DFT results

Rb2Li2SiO4 (C2/m, No. 12) | SCAN | theoretical band gap: 4.32 eV
CaTiZnGa (F-43m, No. 216) | SCAN+rVV10 | theoretical band gap: 0.00 eV
RuAl3 (Pm-3n, No. 223) | rVV10 | theoretical band gap: 0.00 eV
V3Cu2 (I4/mmm, No. 139) | LDA | theoretical band gap: 0.00 eV
Mn2CoAl (F-43m, No. 216) | optB86b-vdW | theoretical band gap: 0.00 eV
MnCdSe2 (R-3m, No. 166) | AM05 | theoretical band gap: 0.00 eV
PdB2O4 (C2/c, No. 15), at the lattice parameters of ZnB2O4 | HSE06 (remark: doubtful) | theoretical band gap: 1.16 eV
K3LiO2 (Pn-3m, No. 224) | evGW0@r²SCAN | theoretical band gap: 3.21 eV
BaSi6N8O (Imm2), at 6 GPa | AM05 | theoretical band gap: 4.32 eV
MoV2B6 (P6/mmm, No. 191) | HSE06 | theoretical band gap: 0.00 eV
TiHfCAs (P6_3mc, No. 186), at the lattice parameters of TiNbCAs | r²SCAN-L | theoretical band gap: 0.00 eV
Cs2PtCl2Br2 (Pmm2, No. 25), (001) plane strained biaxially by -1% | HSE06 | theoretical band gap: 3.37 eV
Al3P2As (I-4m2, No. 119) | HSE06 | theoretical band gap: 2.18 eV
B6P2AsSb3 (P3m1, No. 156) | HISS | theoretical band gap: 0.91 eV
CsRb3Tl2In2Te4 (Pm, No. 6) | evGW0@r²SCAN | theoretical band gap: 1.94 eV
Rb2WOCl5 (I4mm, No. 107), [001] axis strained by +1.5%, remaining dimensions unchanged | BLYP | theoretical band gap: 0.00 eV